{"compound": "Zr5Sn4", "space_group": "No. 193", "method": "optB88-vdW", "remark": "doubtful: it includes the strain energy of another functional's geometry", "formation enthalpy [eV per atom]": -0.55}
{"compound": "Ir2NiCuAl4", "space_group": "No. 38", "method": "AM05", "calculated E_gap [eV]": 0.00}